According to r²SCAN+rVV10, the (001) surface plane of Cd2HgMgS4 (I-42m) (terminated by half a layer of Cd, with 2 S beneath, from the bulk band edges) has an electron affinity χ of 4.32 eV.
According to r²SCAN, the (001) surface plane of Nb3MgBi6O18 (P1) (O-terminated, with O and Nb2O beneath, from the bulk band edges) has an electron affinity χ of 6.47 eV.
According to HSE06, the (110) surface of Zn2Ge3O8 (C2/m) (ending in O over O and Zn, from the bulk band edges) has an electron affinity χ of 4.46 eV.
According to HSE06, the (010) surface plane of Na3La2B3O9 (Amm2) (LaB-terminated, with O beneath, from the bulk band edges) has an electron affinity χ of -0.71 eV.
At the HSE06 level, the (010) surface plane of CrMnF4 (P2_1/c) (F-terminated, with F and MnCr beneath, from the bulk band edges) shows an electron affinity χ of 2.37 eV.
At the r²SCAN level, the (103) surface plane of La2O2Te (I4/mmm) (O-terminated, with La2Te beneath, from the bulk band edges) shows an electron affinity χ of 1.74 eV.
According to r²SCAN, the (110) surface plane of chalcopyrite InCuS2 (S-terminated, with CuIn beneath, from the bulk band edges) has an electron affinity χ of 4.80 eV. When InCuS2 (chalcopyrite, I-42d) is measured, the electron affinity is 4.04 eV.
According to r²SCAN+rVV10, the (001) surface plane of ordered Cd0.75Zn0.25Te (I-42m) (terminated by half a layer of Cd, with 2 Te beneath, from the bulk band edges) has an electron affinity χ of 3.95 eV.